Simulation summary

monoclinic Al3N4Y (Cm, #8), Y-site Sn (Sn_Y), an ordered alloy
functional: r2SCAN meta-GGA
minimum Sn–N interatomic distance in charge state +1: 2.01 Å
magnitude of the Sn displacement from its lattice site for defect charge +1: 0.04 Å